compound; case; theory; remark; result
non-crystalline Ga₂O₃; mean spectrum of 8 random O atoms, quenched, defect-free, sample ID 1, 1 eV broadening applied, energy calibrant: measured ZnO peak; LAK with a full core hole on r²SCAN geometries; "not checked against measurements; a learned potential made the glass"; cross-section at the top of the only O K-edge NEXAFS peak 0.99 Mb
amorphous In-Ga-Zn oxide (In:Ga:Zn = 2:1:1); O atom (neighbours Zn at 1.88 Å (which has 4 O), In at 2.15 Å (5 O), In at 2.19 Å (5 O)), defect-free, quenched sample 4, 1 eV broadening, energy scale calibrated to ZnO's measured peak; LAK with a full core hole on r²SCAN geometries; "not checked against measurements; a learned potential made the glass"; "oxygen K-edge photoabsorption cross section at peak 1 of 4 1.08 Mb; O K-edge XAS peak cross-section (peak 2 of 4) 0.65 Mb; O K-edge XANES peak cross-section (peak 3 of 4) 0.50 Mb; O K-edge XAS intensity at the top of peak 4 of 4 (as a cross section) 0.40 Mb"
amorphous InGaZnO₄ with a low mass density of 5.24 g cm⁻³; O atom (neighbours Zn at 1.95 Å (which has 4 O), In at 2.05 Å (5 O), In at 2.07 Å (5 O)), quenched, defect-free, sample ID 1, 1 eV broadening applied, energy calibrant: measured ZnO peak; LAK with a full core hole on r²SCAN geometries; "not checked against measurements; a learned potential made the glass"; "oxygen K-edge photoabsorption cross section at peak 1 of 3 0.94 Mb; O K-edge XAS peak cross-section (peak 2 of 3) 0.73 Mb; O K-edge XANES peak cross-section (peak 3 of 3) 0.69 Mb"
amorphous oxide of In and Zn in the atomic ratio 1:1; O atom (neighbours Zn at 1.92 Å (which has 4 O), Zn at 1.96 Å (4 O), Zn at 2.04 Å (5 O), In at 2.21 Å (5 O)), quenched, defect-free, sample ID 4, 1 eV broadening applied, energy calibrant: measured ZnO peak; r²SCAN with a full core hole; "not checked against measurements; a learned potential made the glass"; "oxygen K-edge photoabsorption cross section at peak 1 of 3 0.99 Mb; O K-edge XAS peak cross-section (peak 2 of 3) 0.86 Mb; O K-edge XANES peak cross-section (peak 3 of 3) 0.61 Mb"